Ta3Nb8 [#12] by HSE06 hybrid DFT -> N(E) within ~0.4 eV of E_F 1.163 states/eV per atom
TiNbRu2 [#123] by r2SCAN+SOC -> N(E) within ~0.4 eV of E_F 0.754 states/eV per atom
C15 ZrMo2 [Fd-3m], neutral Zr-on-Mo antisite, 24-atom cell by HSE06 hybrid DFT -> N(E) within ~0.4 eV of E_F 0.453 states/eV per atom
Mg5Pt6Al [Immm], Fe substituting for Pt (13-fold site), 1 in 12 by rev-vdW-DF2 -> N(E) within ~0.4 eV of E_F 0.332 states/eV per atom, spin polarisation of the electronic states near the Fermi level -26.89 %, total magnetic moment per cell 2.045 μB, maximum atom-resolved spin moment 2.327 μB
CoNi [#141], iridium dopant on a cobalt site (Ir_Co), 1 in 16 by DFT (PBEsol) -> N(E) within ~0.4 eV of E_F 1.187 states/eV per atom, spin polarisation of the electronic states near the Fermi level -61.17 %, total magnetic moment per cell 35.8 μB, maximum atom-resolved spin moment 1.789 μB
IrAl5 [#140], neutral iridium self-interstitial (Ir_i), 48-atom cell by HSE06 hybrid DFT -> N(E) within ~0.4 eV of E_F 0.213 states/eV per atom
PtNiAl3 [#11] by LAK -> N(E) within ~0.4 eV of E_F 0.209 states/eV per atom
ScRh6As4 [#187] by SCAN -> N(E) within ~0.4 eV of E_F 0.505 states/eV per atom
NbW2Al [#71] by r2SCAN meta-GGA -> N(E) within ~0.4 eV of E_F 0.857 states/eV per atom, modulus of rigidity (Hill average) 52.67 GPa, VRH-averaged elastic modulus E 146.4 GPa, Poisson's ratio ν_H in the Hill approximation 0.390, longitudinal wave speed c_L in a polycrystal 4.809 km/s, shear sound speed (polycrystalline) 2.042 km/s
Ti4ZnInO2 [#187], neutral titanium-on-indium antisite defect (Ti_In), 32-atom cell by DFT (PBEsol) -> N(E) within ~0.4 eV of E_F 0.626 states/eV per atom
Hf3SnSe6Te2 [Cm] by r2SCAN+D3(BJ) -> N(E) within ~0.4 eV of E_F 0.158 states/eV per atom
CaCu7O12 [#204] by HSE06 hybrid DFT -> N(E) within ~0.4 eV of E_F 0.232 states/eV per atom
YRhAu2 [#119] by DFT (PBEsol) -> N(E) within ~0.4 eV of E_F 0.449 states/eV per atom
Ti2CoZn [#123], nickel dopant on a zinc site (Ni_Zn), 1 in 8 by DFT (PBEsol) -> N(E) within ~0.4 eV of E_F 1.066 states/eV per atom, spin polarisation of the electronic states near the Fermi level 1.34 %, total magnetic moment per cell 1.371 μB, maximum atom-resolved spin moment 0.512 μB
TiCo2Se3 [#11] by r2SCAN meta-GGA -> N(E) within ~0.4 eV of E_F 0.397 states/eV per atom, spin polarisation of the electronic states near the Fermi level -69.44 %, maximum atom-resolved spin moment 1.859 μB
Mg5CuZn4 [#123], neutral vacant copper site (Vac_Cu), 40-atom cell by r2SCAN meta-GGA -> N(E) within ~0.4 eV of E_F 0.283 states/eV per atom